Calculated properties

According to PBEsol+SOC, LaYPt4Ga4 in P4mm (1/1 superlattice) has a computed band gap of 0.00 eV. According to HSEsol, KAuAl2O4 in P-6m2 (1/1 superlattice) has a computed band gap of 2.16 eV. According to rVV10, a sheet of ErHCl (two layers, turned 180°, Cl over Cl) has a computed band gap of 0.00 eV. At the HSE06 level, BSiGeAs in I212121 (1 + 1 superlattice) shows a computed band gap of 0.66 eV. According to TM, MgCo2Zn3Si2 in P3m1 has a computed band gap of 0.00 eV. According to OFR2, ordered Hf2Zr0.5Ti0.5N in Cmmm (2/2 superlattice) has a computed band gap of 0.00 eV. Experimentally, ZnSnSb2 (I-42d) has a band gap of 0.4 eV (chalcopyrite, 298 K). At the r²SCAN level, chalcopyrite zinc tin antimonide shows a computed band gap of 0.18 eV. According to PBEsol+DMFT, Mg2NiAl in P63/mmc has a computed band gap of 0.00 eV. At the HSE06 level, ordered InBr0.5Cl0.5 in Pmmm (3/3 superlattice) shows a computed band gap of 1.98 eV. According to PBEsol, Ti4GeBCP in P-6m2 (2/2 superlattice) has a computed band gap of 0.00 eV. According to HSE06, ZrMoMgC in P63mc has a computed band gap of 0.00 eV. According to PBEsol+DMFT, FeIr3 in Pm-3m (remark: not the ground state) has a computed band gap of 0.00 eV.